r²SCAN predicts that Ti2FeB6 (R-3m) has a frequency of the lowest Γ-point optical mode (negative values denote imaginary frequencies) of 197.1 1/cm.
HSEsol predicts that CoPtSi4 (P4/mmm) (remark: doubtful) has a density of states within about 0.4 eV of the Fermi energy of 0.215 states/eV per atom.
r²SCAN gives TiWRu6 (P4/mmm) a density of states within about 0.2 eV of the Fermi energy of 1.111 states/eV per atom.
r²SCAN predicts that GeSi4C4Sn (I-4) (+1.5% strain along the [001] axis, no transverse cell relaxation) has a strain energy per atom of 2.702 meV atom⁻¹ and a uniaxial stress (tension positive) of 4.377 GPa.
PET-OMat-S (machine-learned potential) gives Co2HfSi2 (I4/mmm) an average volume per atom of 13 Å^3/atom.
r²SCAN predicts that Hg4S3Se (I4/mmm) has a frequency of the lowest Γ-point optical mode (negative values denote imaginary frequencies) of 39.14 1/cm.
PET-OMAD-S (machine-learned potential) predicts that RuRhGa2 (P4/mmm) (remark: without LO-TO splitting) has a maximum zone-center phonon frequency (no LO-TO splitting) of 256 1/cm.
HSE06 predicts that Mg3ZnO4 (Pm-3m) (+2% biaxial (001) strain at constant perpendicular cell length) has a calculated bandgap of 3.8 eV.
PBEsol predicts that Y6AlSn (P4/mmm) (on the lattice of Sc6AlSn) has a density of states within about 0.2 eV of the Fermi energy of 0.940 states/eV per atom.
PBEsol gives aluminum phosphide (AlP) (P42/mnm) (biaxial ε_∥ = +0.5%, (100) plane) an average volume per atom of 21 Å^3/atom.
PET-OMAD-S (machine-learned potential) predicts that Ti2RuRh (Fm-3m) has a K_0 of 199 GPa.
r2SCAN+rVV10 predicts that Cr4Te5Se3 (R3) has a net spin moment of 0.9 μB per atom.
r²SCAN gives CsPbBiBr6 (P312) (fixed CsPbBiCl6 cell) a calculated minimum direct band gap of 3.362 eV.
PET-OMAD-S (machine-learned potential) gives HfAlS (P4/nmm) a frequency of the lowest Γ-point optical mode (negative values denote imaginary frequencies) of 87.26 1/cm.
HSE06 predicts that Mg4ZnO5 (I4/m) (biaxial ε_∥ = +1.5%, (100) plane) has a calculated minimum direct band gap of 5.503 eV.
EAM (force field) predicts that ZrAuCu2 (Pmm2) (remark: doubtful: it relaxed to a cell whose proportions differ from the given one's by over 8%) has an average volume per atom of 16 Å^3/atom.